Computed values

PBE+D3(BJ) predicts that a (111)-oriented surface of fluorite-type AuGa₂ (14.3-Å-thick slab) has a WF of 4.2 eV. DFT (PBE) gives the (11-20) surface of VSi3C4 (space group P3m1) (4.7 Å film) an average distance from each atom to its closest neighbor of 1.832 Å, a separation of the film's two opposite outermost atomic planes of 3.230 Å and a minimum interatomic distance of 1.780 Å.